First-principles data

| crystal | space group | theory | shear elastic modulus [GPa] | modulus of elasticity in tension [GPa] |
|---|---|---|---|---|
| Co1 Mn1 N2 | P-4m2, No. 115 | DFT-PBEsol | 65 | 182 |
| Ga1 O4 V2 | I41/amd, No. 141 | r2SCAN+U | 77 | 206 |
| Cr5 Mn1 N3 | Cm, No. 8 | DFT-r2SCAN | 113 | 266 |
| Bi2 Mg8 Te5 | P3m1, No. 156 | r2SCAN+rVV10 | 9 | 25 |
| LuCu3O4 | Pm-3n | r2SCAN+U | 51.1 | 140 |
| C4 Re3 W1 | P-6m2, No. 187 | DFT-r2SCAN | 274 | 677 |
| Hg2Ti4N3 | R-3m | DFT-r2SCAN | 83.5 | 215 |
| Hg1 Mg1 Na1 Sb1 Te1 | P3m1, No. 156 | r2SCAN+rVV10 | 16 | 41 |